DFT results

[GGA-PBEsol] NiFe2Se4 (C2/m), (001)-plane biaxial strain: -0.75%: net moment = 0.2 μB per atom
[r2SCAN meta-GGA] Mn6Zn7 (R-3m) (remark: not the ground state): volume = 15 Å³ per atom